Computed values

gaseous Ru(PF3)3⁻, doublet, anion of: tris(trifluorophosphine)ruthenium by ωB97X-D3(BJ) -> net Hirshfeld charge on the Ru atom -0.10 e, least positive Hirshfeld charge on one trifluorophosphine ligand -0.33 e, most positive Hirshfeld charge on one trifluorophosphine ligand -0.25 e, Hirshfeld Nα − Nβ for the Ru atom 0.68, lowest Hirshfeld spin population on one trifluorophosphine ligand 0.10, highest Hirshfeld spin population on one trifluorophosphine ligand 0.13
an O vacancy near the interface of amorphous Al2O3 on amorphous SiO2, 3.1 Å into the amorphous SiO2 from interface 1, at a site bonded to 2 Si by DFT-HSE06 (remark: one site in one model) -> net spin moment, q = 0 0.00 μB, d_min(Si–Si) across the vacancy, q = 0 2.37 Å
a-SiO₂ slab carrying 1.4 free OH per nm² of surface, etch step (*O)3Si(OH) + HF(g) + HF(g) → (*O)3SiF + HF(g) + H2O(g) (HF replacing OH, with a second HF as the proton's relay), Si site with initial Si-O bond lengths of 1.62, 1.63, 1.65 and 1.66 Å, cleavage of the 1.62 Å bond, 1.45 nm² surface cell by RPBE//r2SCAN+rVV10 (remark: r2SCAN+rVV10 missed its lab check on barriers; a higher saddle may lie on the way; one patch of a glass that a learned potential made; one site of one small amorphous model; the surface is metastable, as it has a lower form) -> activation barrier relative to the adsorbed reactants 0.85 eV, relative TS energy (separated reactants = 0) 0.20 eV, reverse activation barrier with respect to the adsorbed final state 0.68 eV, overall activation energy (maximum energy rise from any state to any later state, desorption included) 0.99 eV
Pca2₁ Hf₀.₅Zr₀.₅O₂, uniform switching with polar-spacer interchange, (111) film, ε_biax = +3%, one quasirandom Hf₁₆Zr₁₆O₆₄ cell by DFT-PBEsol (remark: not checked against measurements) -> spontaneous polarization Ps (half the switched charge along c) 44.8 μC/cm²
amorphous InGaZnO4, In atom (neighbours O at 2.10, 2.10, 2.12, 2.21, 2.29 and 2.40 Å; nearest metal Ga at 2.90 Å), defect-free, quenched sample 5 by DFT-r2SCAN (remark: not checked against measurements; a learned potential made the glass) -> initial-state chemical shift of the In 1s binding energy from its mean in the defect-free film 0.02 eV
N on O's site in a stack of monoclinic HfO₂(010) between TiN(001) electrodes with 7.5 more O per nm², distance to the outermost electrode plane 10.0 Å, interface 1, in HfO₂ (monoclinic), coordination 3 Hf, sheet density 9.4×10¹³ cm⁻² by DFT-r2SCAN (remark: one site in one model; not checked against measurements) -> defect formation energy for electrons exchanged with the electrode Fermi level, with respect to N₂ and O₂ molecules 4.39 eV
titanium (space group P6₃/mmc, #194), Cu_Ti at the (0001) I2 stacking fault by DFT-r2SCAN (remark: this method missed its lab check; this method probably overstates the magnetism) -> change in fault energy per 1% of sites, estimated for a dilute random solid solution -14.6 mJ/m²
zircon-type hafnium silicate, defect pair of an oxygen vacancy and a hydrogen interstitial (V(O)–Hᵢ), charge -1, C1 symmetry, local vibrational mode: the highest of 2 by DFT-r2SCAN -> proportion of the vibrational mode's kinetic energy localised on the hydrogen of the defect 0.97, tilt of the defect H atom's oscillation direction away from the c-axis 75 degrees